First-principles data

Calculations on rhombohedral YOBr (R-3m) (temperature: 300) with r2SCAN+D4 yield a maximum directional lattice thermal conductivity at 300 K from the Boltzmann transport equation with r2SCAN of 15.21 W/m-K, a r2SCAN-BTE orientationally averaged lattice thermal conductivity at 300 K in the isotopically pure limit of 10.66 W/m-K, a four-phonon contribution to the total scattering rate of heat-carrying phonons at 300 K (BTE, r2SCAN) of 5 % and a mean free path above which phonons carry half of the heat at 300 K (Boltzmann transport, r²SCAN) of 60.6 nm. With HSE06, we obtain for trigonal LiGaN (P-3m1) an enthalpy of formation of -0.47 eV atom⁻¹.